CGe5Sn2 [Cmm2, #35] | PBEsol+D3 | volume per atom: 22 A^3/atom
BeZn3Se3Te [R3m] | DFT-PBEsol | volume per atom: 22 A^3/atom
CaGe2Pd2 [I4/mmm, #139] | MACE-MPA-0 (machine-learned potential) | volume per atom: 19 A^3/atom
ZrCo2P2 [P-3m1] | DFT-PBEsol | volume per atom: 14 A^3/atom
PtAuZn [I4mm] | HISS | volume per atom: 15 A^3/atom
SrCo2In2 [I4/mmm] | AM05 | volume per atom: 20 A^3/atom
C2CuLiV4 [P-6m2, #187] | SOGGA11 | volume per atom: 13 A^3/atom
Ag2AlGaSr [Imm2, #44] | BEEF-vdW | volume per atom: 23 A^3/atom